perovskite potassium nickel trifluoride (#221) / r²SCAN0 / lattice constant a: 3.984 Å [observed: a = 4.013 Å (perovskite, cubic or pseudocubic cell)]
Li-In compound LiIn (#227) / B3LYP / lattice constant a: 6.917 Å [observed: a = 6.8 Å (B32)]